Calculated properties

| Formula | System | Functional | Remark | dE_m/dε for in-plane biaxial strain, (001) plane (ε > 0 in tension) [meV/%] | Minimum strain derivative of the migration barrier over orientations, uniaxial stress along [100] (tensile strain positive) [meV/%] | Upper limit over orientations of the slope of hopping barrier versus tensile strain, uniaxial loading along [100] [meV/%] |
|---|---|---|---|---|---|---|
| zircon (ZrSiO4) | tungsten diffusing interstitially, path: the lowest for long-range travel along one line, charge +2 | PBEsol | a change of spin could lower the barrier; the supercell may bias an open shell's anisotropy; not checked against measurements | -133 | -74 | -52 |